When BaNdFeO4 (Pnma) is calculated with r2SCAN+U, the average volume per atom is 15 Å3/atom.

We ran r2SCAN on a (20-21) slab of hexagonal rhenium diboride (P63/mmc) and found that its surface energy γ is 3.7 J/m2.

We ran r2SCAN+rVV10 on Cd2SiS4 (Fd-3m) and found that its ρ is 4.44 g/cc, its formation energy with respect to competing phases is 152 meV atom⁻¹ and its cohesive energy (E_coh) is 3.45 eV atom⁻¹.

When LuMgAlSe4 (Imma) is calculated with r2SCANh, the magnetization M is 0.0 μB/atom.

We ran HSE06 on Hf4SbO6(AsO4)3 (Cm) and found that its computed direct band gap is 5.25 eV and its computed band gap including spin-orbit coupling is 5.19 eV.

When MgZn2N2 (P-3m1) is calculated with HSE06, the computed direct band gap is 1.45 eV.

When Zr2TcAl3 (P63/mmc) is calculated with r2SCAN, the magnetization M is 0.0 μB/atom.

When La2N3H3 (Pnma) is calculated with r2SCAN, the magnetization M is 0.0 μB/atom.

We ran r2SCAN on the (001) surface of Al4SiC4 (I-42m) and found that its IP is 4.4 eV.

When Ga3Al4SbAs4P2 (Imm2) is calculated with r2SCAN, the B_0 is 75 GPa.

We ran r2SCAN on YTiSi (P4/nmm) and found that its E_form is -0.7 eV atom⁻¹.

When Cs2TeBrClF4 (P-1) is calculated with r2SCAN, the ρ is 3.78 g/cc and the cohesive energy (E_coh) is 3.32 eV atom⁻¹.

When the (11-24) surface of TaW3N6 (P63/mcm) is calculated with r2SCAN, the surface energy γ is 2.3 J/m2.

When Ru3Rh (C2/m) is calculated with r2SCAN, the ρ is 12.45 g/cc, the formation energy with respect to competing phases is -1 meV atom⁻¹, the cohesive energy (E_coh) is 6.08 eV atom⁻¹ and the electronic density of states at the Fermi level N(E_F) is 0.80 per eV per atom.

We ran a learned potential, on a structure that the potential relaxed and DFT didn't on Hf9AlSi4 (Fmmm) and found that its E_f (MLIP energy and geometry, not DFT-relaxed) is -0.691 eV atom⁻¹ and its machine-learned force field energy above the hull of competing phases (MLFF-optimised geometry, not optimised by DFT) is 36 meV atom⁻¹.

We ran r2SCAN+rVV10 on KYGeS3 (P21/m) and found that its ρ is 3.32 g/cc, its formation energy with respect to competing phases is 54 meV atom⁻¹ and its cohesive energy (E_coh) is 4.63 eV atom⁻¹.

When Zr3Ti2Ge3 (P63/mcm) is calculated with r2SCAN, the shear modulus μ is 86 GPa and the modulus of elasticity in tension is 213 GPa.

When a (001) slab of SrFe2As2 (Sr-122) (I4/mmm) is calculated with r2SCAN, the surface energy γ is 0.7 J/m2.

When Sn2Ge2ClF7 (C2) is calculated with r2SCAN+rVV10, the average volume per atom is 18 Å3/atom.

When Cs4Ni2Te5S (Pm) is calculated with evGW0 from r2SCAN, the lowest direct quasiparticle bandgap at the evGW₀ level is 1.22 eV.

We ran r2SCAN+rVV10 on Cs2VSe3 (C2/m) and found that its E_form is -1.3 eV atom⁻¹.

When CsNb3O6 (P63/mcm) is calculated with r2SCAN, the magnetization M is 0.0 μB/atom.

When Ti4Sb3Te (P63/mmc) is calculated with r2SCAN, the ρ is 6.39 g/cc, the formation energy with respect to competing phases is 24 meV atom⁻¹, the cohesive energy (E_coh) is 4.19 eV atom⁻¹ and the electronic density of states at the Fermi level N(E_F) is 0.57 per eV per atom.

We ran r2SCAN on a (0001) slab of Zr12Au4C9Bi6 (P-31m) and found that its *OH adsorption energy ΔE from r2SCAN is 1.54 eV, its *H2O adsorption energy ΔE from r2SCAN is -0.09 eV and its r2SCAN adsorption energy difference (OH minus H2O) is 1.63 eV.